orthorhombic TiNbMo in Imma by HSEsol → calculated band gap 0.00 eV
orthorhombic V5Al in Cmmm, P = 20 GPa by DFT-HSE06 → calculated band gap 0.00 eV
SiO2 in P6322, +1.6% uniaxial strain along [0001] by DFT-HSE06 → calculated band gap 7.28 eV; vs expt.: unstrained SiO2 (amorphous, fused silica): band gap = 8.7 eV
BeCd2S3 in Cmc21 by DD-r2SCANH → calculated band gap 3.68 eV
Cd2Zn3S2Se3 in Imm2 by DFT-HSE06 → calculated band gap 2.00 eV
cubic Pd2AgZn in Fm-3m, P = 12 GPa by DFT-HSE06 → calculated band gap 0.00 eV
hexagonal Cu5In in P-6m2 by DFT-HSE06 → calculated band gap 0.00 eV
monoclinic CdZn3TeSe3 in Pm by MN15 → calculated band gap 2.81 eV